formula	symmetry	system	functional	remark	result
YNiP	P63/mmc	r2SCAN structure	r2SCAN	-	ballistic conductance per area (across the (0001) plane) 0.383 ×10¹⁵ S/m²; ballistic conductance per area (across the (10-10) plane) 0.488 ×10¹⁵ S/m²; ballistic conductance per area (across the (11-20) plane) 0.485 ×10¹⁵ S/m²; ballistic conductance per area (across the (10-11) plane) 0.485 ×10¹⁵ S/m²
IGZO	P2/m, monoclinic	vacancy-Sn pair (V_{Zn}–Sn_{Ga}), Ga and Zn ordered in rows, charge 0, spin 1/2, about C1 symmetry, nucleus: In with 6 O at 2.13 to 2.22 Å, 2.22 Å from the atom with the most spin, the higher in isotropic coupling's size of 2 such	DD-PBE0 on HSE06 geometries	this charge is never the stable one	quadrupole coupling eQVzz/h of ¹¹⁵In 195 MHz; net spin on the atom (in its Voronoi cell) -0.005 electrons
a-InZnO (In:Zn = 5:1)	-	O atom (of a hydroxyl; neighbours In at 2.19 Å (which has 5 O), In at 2.24 Å (6 O), In at 2.32 Å (3 O); H at 1.008 Å; 1.01 Å from the defect) at interstitial H (charge -1; as a hydroxyl; nearest metals In at 2.4 Å, In at 2.6 Å, In at 2.6 Å, In at 2.9 Å and In at 3.0 Å)	LAK on r2SCAN geometries	such values missed their lab check; a learned potential made the glass; it may ionize in a larger cell; metals trap two of the electrons, and in HSE06 such forms are almost never as stable as charge +1; includes a lasting rearrangement of the glass	quadrupole coupling C_Q of ¹⁷O 4.74 MHz; field-gradient asymmetry η 0.89
the reaction H2O* + F* → HF* + OH* on Si-terminated tetragonal WSi2(112)	-	-	rev-vdW-DF2	not checked against measurements	reaction energy (each species adsorbed separately) 0.56 eV
SiH2(NHtBu)2 adsorbed on TiN(111), with a full layer of NH in the places of the next N	-	coverage 0.68 per nm², intact	r2SCAN+rVV10	an idealized termination	shortest nonbonded distance from adsorbate H to surface H 2.03 Å
ordered Ge₀.₂₅Si₀.₇₅	P-4m2, tetragonal	interstitial Li, an ordered alloy	DD-RSH-CAM	a lower state may be missing; this method missed its lab check	highest stable charge 1 e; lowest stable charge 0.00 e
gaseous [Y(OEt)3]2	-	-	PBE0-D3(BJ)	-	shortest Y-O distance (centre to ligand) 2.025 Å; longest Y-O distance (centre to ligand) 2.253 Å; intrinsic atomic orbital charge on the central Y 1.36 e; Bader charge on the central Y 2.24 e; distance between the two central atoms 3.517 Å
β-silicon nitride	-	silicon–nitrogen divacancy (V_{Si}–V_{N}), charge -1, on the N site with 3 Si at 1.73 Å and the N site with 3 Si at 1.73 to 1.74 Å, atom: Si with 3 N at 1.76 to 1.78 Å, 1.6 Å from the defect	r2SCAN ΔSCF	such values missed their lab check; the frozen core may make Si's shifts 10 to 20% too large	core-level Si 2p binding-energy shift (relative to the perfect crystal) -0.78 eV; initial-state part of the Si 2p shift (relative to the perfect crystal) -0.29 eV; final-state (screening) part of the Si 2p shift (relative to the perfect crystal) -0.49 eV
Cu(111) with 1.1×10¹⁴ I/cm² on its terrace	-	etch step *Cu + *I → CuI(g) (the Cu is an adatom, and takes I from the terrace), 0.88 nm² cell	RPBE//r2SCAN+rVV10	not checked against measurements	reaction energy (to the separated products) 1.55 eV; reaction energy (to the adsorbed products, before desorption) -0.11 eV; desorption energy of the gaseous product 1.66 eV
F-transfer step from adsorbed MoOF to the Mo(110) surface, MoOF* → MoO* + F*	-	-	RPBE//rev-vdW-DF2	this method puts whole depositions too far uphill	reaction energy (each species adsorbed separately) 0.72 eV
H/Ge(100)-(2×1) (1 ML, one H per dimer atom)	-	Cl atom (in ClMoO2; bonded to Mo) of the adsorbed product of the step Ge-H* + MoO2Cl2 → Ge-MoO2Cl* + HCl, coverage 0.78 per nm²	PBEsol ΔSCF on r2SCAN+rVV10 geometries	its lab check passed, but had no case like this; the product may have lower forms; less sure, as electrons probably drifted into a level that the hole pulls down	core-level Cl 2p3/2 binding energy (from the vacuum level of the adsorbate-free surface, calibrated to one measured line) 203.77 eV
monoclinic gallium(III) oxide	-	H-C pair (Hᵢ–C_{O}), charge 0, spin 1/2, on the O site with 3 Ga at a mean 1.91 Å, about Cs symmetry	PBEsol on HSE06 geometries	this charge is never the stable one	net spin on all the C atoms 0.55 electrons; net spin on all the Ga atoms 0.11 electrons; net spin on all the H atoms 0.05 electrons; net spin on all the O atoms 0.29 electrons
SiHF₃* → SiF₃* + H* on the Ni/Si-terminated NiSi(010) surface (lattice parameters b < a < c)	-	-	harmonic transition-state theory on RPBE//rev-vdW-DF2	-	log10 of the backward rate constant in s⁻¹ (300 °C, per site at unit coverages) 6.9; log10 of the reaction probability per collision from the gas (300 °C) -4.8
AlMe2Cl adsorbed on bare In0.5Ga0.5As(110)	-	coverage 0.69 per nm², intact	r2SCAN+rVV10	this method missed its lab check; the alloy is an ordered stand-in	adsorption energy (against half a free [AlMe2Cl]2 molecule) -0.96 eV
wurtzite zinc(II) oxide	P6₃mc, hexagonal	vacancy-Cu pair (V_{Zn}–Cu_{Zn}), charge -2, spin 1/2, about Cs symmetry, nucleus: Cu with 4 O at 1.82 to 2.08 Å, part of the defect and with the most spin	PBEsol on HSE06 geometries	not checked against measurements	quadrupole coupling eQVzz/h of ⁶³Cu -60.9 MHz
homogeneous gas reaction in which BCl₃ and Al(CH₃)₃ swap ligands to yield BCl₂CH₃ and Al(CH₃)₂Cl	-	-	PW6B95-D3(BJ)//ωB97X-D3(BJ)	not checked against measurements	activation enthalpy at 298 K (from separated reactants, singlet path) -1.8 kJ/mol